[r²SCAN] ordered Sc0.75In0.25N in P4mm: ΔH_f = -1.6 eV atom⁻¹
[r²SCAN] Sc2Fe3Si3 in P4/nmm: ΔH_f = -0.6 eV atom⁻¹
[r2SCAN+rVV10] Cu2TaO4 in Pnma: ΔH_f = -1.9 eV atom⁻¹
[r2SCAN+U] TiVO4 in C2/m: ΔH_f = -2.9 eV atom⁻¹
[r2SCAN+U] KFe2Ge4O11(OH) in P-1: ΔH_f = -1.8 eV atom⁻¹
[r2SCAN+rVV10] Zn2BeSe3 in Cmc21: ΔH_f = -0.9 eV atom⁻¹
[r²SCAN] Ba3MoOSe4 in P4/mmm: ΔH_f = -1.9 eV atom⁻¹
[r²SCAN] Ir2Au3 in P4/nmm: ΔH_f = 0.0 eV atom⁻¹
[r²SCAN] W3B in R-3c: ΔH_f = 0.1 eV atom⁻¹
[r2SCAN+rVV10] Cu6InP3 in P3m1: ΔH_f = -0.1 eV atom⁻¹
[r2SCAN+rVV10] Ag2ScCl7 in C2/c: ΔH_f = -1.3 eV atom⁻¹
[r²SCAN] TmB18C3 in Imma: ΔH_f = -0.3 eV atom⁻¹